tetragonal AgInSn₂As₄ in I-4, start: HSE06
functional: G₀W₀@HSE06 with spin-orbit coupling
G₀W₀ margin of the topological class: 0.02 eV
E_inv (G0W0, negative for inverted bands): 0.02 eV

tetragonal W₆TcSi₂ in I4/mmm
functional: DFT (r2SCAN)
ρ_calc: 15.55 g/cm³
energy relative to competing phases: 114 meV/atom
cohesive energy: 7.12 eV per atom
N(EF): 0.43 per eV per atom

K2Ti5Te8 in Pm, double counting: fixed, bands: pbesol, kelvin: 600
functional: PBEsol+DMFT at 600 K with a fixed double counting, paramagnetic
DMFT bandgap Eg in the PM phase: 0.0 eV
correlation-induced mass enhancement calculated with DMFT: 1.75
Sommerfeld constant per formula unit calculated within DMFT: 85.8 mJ/(mol K²)
DMFT long-time local moment along one axis in the paramagnetic state, maximum over sites: 0.78 Bohr magnetons
largest instantaneous local magnetic moment along one axis from DMFT: 1.75 Bohr magnetons

tetragonal VTe₄ in P4/mcc
functional: r²SCAN+rVV10
ρ_calc: 6.32 g/cm³
energy relative to competing phases: 88 meV/atom
cohesive energy: 3.20 eV per atom